Simulation summary

[revTPSS] tetragonal AuCsBr3 perovskite (I4/mmm): calculated E_gap = 0.58 eV [experiment: band gap = 1.6 eV]
[PBE0] cubic Sc2O3 (Ia-3): calculated E_gap = 6.47 eV [experiment: band gap = 6.3 eV (bixbyite)]